Crystal; Symmetry; Method; Result; observed
PbMgCdF6; P-31c; r²SCAN shifted to the HSE06 gap; "refractive index at long wavelengths 1.58; electronic permittivity 2.50; refractive index at 589 nm 1.60; birefringence at long wavelengths 0.011; birefringence at 589 nm 0.011; Abbe number 45"; -
Li4CuAt5; R3m; r²SCAN shifted to the HSE06 gap + SOC; "refractive index at long wavelengths 2.03; electronic permittivity 4.12; refractive index at 589 nm 2.24; birefringence at long wavelengths 0.045; birefringence at 589 nm 0.213; onset of direct absorption at 1 per μm 2.08 eV"; -
Y3Mn2Sb3O14; R-3m; r²SCAN+U shifted to the HSE06 gap; "refractive index at long wavelengths 1.94; electronic permittivity 3.77; refractive index at 589 nm 1.98; birefringence at long wavelengths 0.009; birefringence at 589 nm 0.010; onset of direct absorption at 1 per μm 3.54 eV"; -
KSrSmBr6; P-31c; r²SCAN+rVV10 shifted to the HSE06 gap; "refractive index at long wavelengths 1.73; electronic permittivity 2.99; refractive index at 589 nm 1.76; birefringence at long wavelengths 0.015; birefringence at 589 nm 0.016; Abbe number 31"; -
C11H8N2; Cc; r²SCAN+rVV10 shifted to the HSE06 gap; "refractive index at long wavelengths 1.94; electronic permittivity 3.76; refractive index at 589 nm 2.04; birefringence at long wavelengths 0.465; birefringence at 589 nm 0.564; Abbe number 12"; -
C6H4O2N2; P-1; r²SCAN+rVV10 shifted to the HSE06 gap; "refractive index at long wavelengths 1.96; electronic permittivity 3.82; refractive index at 589 nm 2.13; birefringence at long wavelengths 0.776; birefringence at 589 nm 1.078; onset of direct absorption at 1 per μm 2.77 eV"; -
RbNa(SH)2; I4/m; r²SCAN shifted to the HSE06 gap; "refractive index at long wavelengths 1.76; electronic permittivity 3.08; refractive index at 589 nm 1.80; birefringence at long wavelengths 0.046; birefringence at 589 nm 0.049; Abbe number 26"; -
PbSb2O6-type MnSb2O6; -; r²SCAN+U shifted to the HSE06 gap; "refractive index at long wavelengths 1.92; electronic permittivity 3.68; refractive index at 589 nm 1.96; birefringence at long wavelengths 0.072; birefringence at 589 nm 0.073; Abbe number 32"; -
C13H10N4; Cc; r²SCAN+rVV10 shifted to the HSE06 gap; "refractive index at long wavelengths 2.14; electronic permittivity 4.57; birefringence at long wavelengths 1.282; birefringence at 589 nm 4.838; onset of direct absorption at 1 per μm 2.10 eV; computed onset above band gap 0.12 eV"; -
Tl4CdV5O15Cl; P4; r²SCAN shifted to the HSE06 gap; "refractive index at long wavelengths 2.08; electronic permittivity 4.32; refractive index at 589 nm 2.16; birefringence at long wavelengths 0.043; birefringence at 589 nm 0.029; Abbe number 16"; -
NaThON; R-3m; r²SCAN shifted to the HSE06 gap; "refractive index at long wavelengths 2.23; electronic permittivity 4.97; refractive index at 589 nm 2.31; birefringence at long wavelengths 0.070; birefringence at 589 nm 0.079; onset of direct absorption at 1 per μm 3.69 eV"; -
FrPb2Cl5; I4/mcm; r²SCAN+rVV10 shifted to the HSE06 gap; "refractive index at long wavelengths 2.00; electronic permittivity 4.00; refractive index at 589 nm 2.06; birefringence at long wavelengths 0.064; birefringence at 589 nm 0.075; Abbe number 23"; -
NaLa2USe6; R3; r²SCAN+rVV10 shifted to the HSE06 gap; "refractive index at long wavelengths 2.48; electronic permittivity 6.16; refractive index at 589 nm 2.72; birefringence at long wavelengths 0.019; birefringence at 589 nm 0.006; onset of direct absorption at 1 per μm 2.64 eV"; -
SbPS4; P21/m; r²SCAN+rVV10 shifted to the HSE06 gap; "refractive index at long wavelengths 2.80; electronic permittivity 7.86; refractive index at 589 nm 3.40; birefringence at long wavelengths 0.742; birefringence at 589 nm 1.655; onset of direct absorption at 1 per μm 2.23 eV"; -
K3Sm2ErO6; C2/m; r²SCAN shifted to the HSE06 gap; "refractive index at long wavelengths 1.82; electronic permittivity 3.30; refractive index at 589 nm 1.85; birefringence at long wavelengths 0.080; birefringence at 589 nm 0.087; Abbe number 40"; -
Cu2ReCl6; R-3; r²SCAN+rVV10 shifted to the HSE06 gap; "refractive index at long wavelengths 2.30; electronic permittivity 5.27; refractive index at 589 nm 2.75; birefringence at long wavelengths 0.285; birefringence at 589 nm 0.596; onset of direct absorption at 1 per μm 2.30 eV"; -
SrPtGeO6; P-31c; r²SCAN shifted to the HSE06 gap; "refractive index at long wavelengths 4.04; electronic permittivity 16.3; refractive index at 589 nm 1.50; birefringence at long wavelengths 1.982; birefringence at 589 nm 0.050; onset of direct absorption at 1 per μm 0.45 eV"; -
LiSnF5; C2/c; r²SCAN shifted to the HSE06 gap; "refractive index at long wavelengths 1.39; electronic permittivity 1.94; refractive index at 589 nm 1.40; birefringence at long wavelengths 0.014; birefringence at 589 nm 0.014; Abbe number 84"; -
IrAsCl2; P3m1; r²SCAN shifted to the HSE06 gap + SOC; "refractive index at long wavelengths 2.54; electronic permittivity 6.46; refractive index at 589 nm 2.72; birefringence at long wavelengths 0.149; birefringence at 589 nm 0.224; Abbe number 10"; -
KMoCl5; C2/c; r²SCAN+U+rVV10 shifted to the HSE06 gap; "refractive index at long wavelengths 1.98; electronic permittivity 3.92; refractive index at 589 nm 2.13; birefringence at long wavelengths 0.186; birefringence at 589 nm 0.290; onset of direct absorption at 1 per μm 1.76 eV"; -
CaPbF6; Fm-3m; r²SCAN shifted to the HSE06 gap; "refractive index at long wavelengths 1.40; electronic permittivity 1.96; refractive index at 589 nm 1.41; Abbe number 53; onset of direct absorption at 1 per μm 6.50 eV; computed onset above band gap 0.51 eV"; -
Ca3(PO4)2; P21/c; r²SCAN shifted to the HSE06 gap; "refractive index at long wavelengths 1.55; electronic permittivity 2.40; refractive index at 589 nm 1.56; birefringence at long wavelengths 0.030; birefringence at 589 nm 0.030; Abbe number 69"; refractive index = 1.591 (α, at 589 nm, greatest principal value), size of the birefringence = 0.003 (α)
C15H16N2O5; P21; r²SCAN+rVV10 shifted to the HSE06 gap; "refractive index at long wavelengths 1.77; electronic permittivity 3.13; refractive index at 589 nm 1.83; birefringence at long wavelengths 0.333; birefringence at 589 nm 0.415; Abbe number 16"; -
RbPbYCl6; P-31c; r²SCAN shifted to the HSE06 gap + SOC; "refractive index at long wavelengths 1.75; electronic permittivity 3.07; refractive index at 589 nm 1.79; birefringence at long wavelengths 0.050; birefringence at 589 nm 0.058; Abbe number 25"; -